A sheet of TiZr3S4Se4 was studied in r2SCAN (remark: doubtful), where its EA equals 5.38 eV. Cu2Ag5(11-20) (R-3m) (4.2 Å thick) was studied in AM05 (remark: doubtful), where its density of electronic states g(E) within roughly 0.2 eV on either side of the Fermi level equals 0.257 states/eV per atom. Within HSE12s, the neutral sulfur vacancy (site 1 of 4) in MoNbZr2S8 (Imm2) (simulation box of 24 atoms) is found to have a density of electronic states g(E) within roughly 0.4 eV on either side of the Fermi level of 0.321 states/eV per atom. Within PBEsol, Al3AuY3Ge2 (P-62m) (remark: without LO-TO splitting) is found to have a highest phonon wavenumber at q = 0 (without LO–TO splitting) of 308 cm⁻¹. Within PBEsol, a (110) film of ScPt2In (about 9 Å thick) (remark: doubtful) is found to have a vacuum work function of 4.17 eV. AuPd4W (Pmmm) was studied in PBEsol, where its density of electronic states g(E) within roughly 0.4 eV on either side of the Fermi level equals 0.588 states/eV per atom. Cd2Cs2Br5Cl (I4/mmm) was studied in LAK, where its cell volume per atom equals 34.2 A^3/atom. Within r2SCAN+SOC, the neutral yttrium vacancy (next to 3 Ge and 3 Te) in GaY8Ge3Te4 (R-3m) (32-atom host supercell, chemical potentials taken from the elemental phases) (remark: doubtful: it includes the strain energy of another functional's geometry) is found to have an E_f of 5.00 eV. Within WC, TaCs2Br6(0001) (P-3m1) (6.3 Å thick) is found to have a vacuum work function of 3.36 eV. Within r2SCAN, Sn2Ga2Co3 (C2/m) is found to have a magnetic moment per atom of 0.23 μ_B/atom. Zr substituting for Y (14-fold site) in Y6NiIn2 (P-62m) (1 in 18) was studied in r2SCAN+SOC, where its density of electronic states g(E) within roughly 0.4 eV on either side of the Fermi level equals 1.187 states/eV per atom. Within PET-MAD-S 1.6 (machine-learned potential), BiSb3Te6 (P21/m) is found to have a lowest Γ-point phonon frequency excluding acoustic modes (imaginary reported as negative) of 21.54 cm⁻¹. Cd substituting for Ag (site 3 of 6) in Ag2Cu (P3m1) (1 in 24) was studied in MS-B86bl (remark: doubtful: it includes the strain energy of another functional's geometry), where its substitution energy equals -0.20 eV. Within r2SCAN+rVV10, Ga substituting for Si in CaMnSi2O6 (C2/c) (1 in 8) (remark: not the ground state) is found to have a net μ_spin per cell of 19 μ_B and a maximum local spin moment of 4.326 μ_B. Cadmium on the indium site in InZr5 (P-62m) (1-in-6 replacement) was studied in PET-MAD-S 1.6 (machine-learned potential), where its substitution energy equals 0.69 eV. Within r2SCANh, chlorine on the oxygen site (site 1 of 3) in CuBa2Si2O7 (P-421m) (1-in-28 replacement) is found to have a calculated energy gap between occupied and unoccupied states of 0.000 eV, a net μ_spin per cell of 3 μ_B and a maximum local spin moment of 0.702 μ_B.